Compound  Symmetry  Method  Plasma frequency ω_p [eV]  Fermi velocity v_F (rms) [×10⁵ m/s]  Resistivity–mean free path product (ρλ) [×10⁻¹⁶ Ω m²]  Smallest principal plasma frequency [eV]  Highest plasma frequency ω_p in any direction [eV]  Resistivity–mean free path product along the best axis [×10⁻¹⁶ Ω m²]
AlTi₂Zn  P4/mmm  r²SCAN  4.08  4.71  14.8  3.37  4.39  13.0
CaNiSi3  I4mm  r²SCAN  4.80  7.23  16.1  3.92  5.18  14.6